First-principles data

[LDA+U] ZrTiO4 (zirconium titanate) in #109, at 9 GPa: conduction-band effective mass = 0.99 m0
[AM05] Na2AlGaSSe3 in P1, on the lattice of Cu2AlGaSSe3: conduction-band effective mass = 0.25 m0
[HSE06] chalcopyrite silver gallium sulfide in #122, -1.6% biaxial strain in the (100) plane: conduction-band effective mass = 0.19 m0
[HSE06] LaGdO3 (lanthanum gadolinium oxide) in #13: conduction-band effective mass = 1.01 m0
[PBEsol] Sc3Ga2Al3P8 in #35, +1.6% biaxial strain in the (001) plane: conduction-band effective mass = 0.35 m0
[HSE12] Al4BP5 in #160 (remark: doubtful): conduction-band effective mass = 0.23 m0
[r2SCAN] Mg2Al2MnS6 in #12: conduction-band effective mass = 0.59 m0
[PBEsol] MgZnZr2P4O16 in #12: conduction-band effective mass = 1.61 m0
[r2SCAN] Pb4SSeTe2 in #74, +3% shear strain between [010] and [001]: conduction-band effective mass = 0.15 m0
[LDA] Al4CO4 (aluminum tetraoxycarbide) in #36, +1% uniaxial strain along [001]: conduction-band effective mass = 0.40 m0
[PBEsol] Li2TaO3 in #12, C2/m order (remark: doubtful: the gap is so narrow that the bands may be inverted): conduction-band effective mass = 1.42 m0
[PBEsol] NaAlS2 in #166, on the lattice of AgAlS2: conduction-band effective mass = 0.27 m0
[rVV10] Si4H8N2S2 in C2/c, -2% biaxial strain in the (100) plane: conduction-band effective mass = 1.29 m0
[PBEsol] ullmannite-type IrBiSe, +0.8% uniaxial strain along [111]: conduction-band effective mass = 0.33 m0
[r2SCAN+D3(BJ)-ATM] C5H3BrN2Se2 in #1, at 4 GPa: conduction-band effective mass = 0.88 m0
[r2SCAN] RbGdSeS in #10 (remark: doubtful): conduction-band effective mass = 0.52 m0